transition-state theory on rev-vdW-DF2//r²SCAN+rVV10 predicts that the reaction [C7H5O2]* + MoCl5 → Cl* + [C7H5O2]MoCl4 at a full inhibitor layer of benzoic acid (bound by PhCOOH + NH2* → C7H5O2* + NH3; 4.3 per nm²), less one molecule per cell, on amorphous Si3N4 with 4.3 NH2 and 4.3 NH per nm² (1.16 nm² cell, gas at 10 Pa) (remark: not checked against measurements; its edge-sharing tetrahedra may be unusually reactive; one patch of a glass that a learned potential made; the slab has a lower form; with estimated vibrations) has a log10 of the net rate per site in s⁻¹, ignoring competing reactions (250 °C) of -17.5, a log10 of the net rate per site in s⁻¹, ignoring competing reactions (400 °C) of -14.1 and a log10 of the net rate per site in s⁻¹, ignoring competing reactions (550 °C) of -11.8.

scalar-relativistic r²SCAN gives the Sc–Pb pair (neutral atoms, isolated) (lowest electronic state found, relative to the separate atoms) (remark: not checked against measurements; lacks spin-orbit coupling, which matters here) an interaction energy (1 Å apart) of 191.5 eV, an interaction energy (1.1 Å apart) of 128.5 eV, an interaction energy (1.2 Å apart) of 87.42 eV, an interaction energy (1.3 Å apart) of 59.56 eV, an interaction energy (1.4 Å apart) of 40.59 eV and an interaction energy (1.5 Å apart) of 27.45 eV.

ωB97X-D3(BJ) predicts that gaseous SiMe2F (name: fluorodimethylsilicon) has a Hirshfeld charge on the Si atom of 0.35 e, a Hirshfeld charge on each methyl ligand of -0.07 e, a Hirshfeld charge on the F atom of -0.21 e, a Hirshfeld spin population on the Si atom of 0.74, a Hirshfeld spin population on each methyl ligand of 0.1 and a Hirshfeld spin population on the F atom of 0.06.

rev-vdW-DF2 predicts that the surface dissociation step (CH3)2NNH2* + * → CH3N(CH3)NH* + H* on N/Ti-terminated TiN(100) (remark: not checked against measurements) has a reaction energy (each species adsorbed separately) of 0.29 eV.

r2SCAN predicts that In-Ga-Mg-O in the amorphous phase, cation composition In:Ga:Mg = 1:1:1 (remark: a learned potential made the glass; not checked against measurements) has a share of Ga atoms with coordination number 4 of 72 %, a share of Ga atoms with coordination number 5 of 23 % and a share of Ga atoms with coordination number 6 of 5 %.

RPBE//r²SCAN+rVV10 gives the reaction Ni* + 2 Cl* + 2 CH4(g) → Ni(CH3)2(g) + 2 HCl(g) at the added Ni atom (originally bonded to 4 Cl) on NiCl2(10-14) with one added NiCl2 unit (1.44 nm² cell) (remark: r2SCAN+rVV10 missed its lab check on which materials etch; another spin state is close in energy; its electronic state is in doubt) an overall reaction energy per atom removed of 3.33 eV.

rev-vdW-DF2 gives a 3-layer stack of BN in Ab Bc Ca stacking (sites lettered from the bottom, anions in capitals, doped by two symmetric gates, carriers at 300 K, atoms held fixed) (remark: not checked against measurements) a share of the carriers on layer 1 from the bottom with 0.3×10¹³ holes per cm² of 0.90, a share of the carriers on layer 2 from the bottom with 0.3×10¹³ holes per cm² of 0.09 and a share of the carriers on layer 3 from the bottom with 0.3×10¹³ holes per cm² of 0.01.

PBEsol on HSE06 geometries predicts that an Al substitutional on Si (Al_{Si}) in alpha-quartz SiO2 (charge 0, spin 1/2, about C1 symmetry, nucleus: Si with 4 O at 1.60 to 1.62 Å, 3.99 Å from the atom with the most spin) (remark: HSE06, which gave the structure, may spread the hole too far; the isotropic part lacks core polarization) has an isotropic ²⁹Si hyperfine coupling a of 9.02 MHz and an axial ²⁹Si hyperfine coupling b (A∥ = a + 2b) of -0.59 MHz.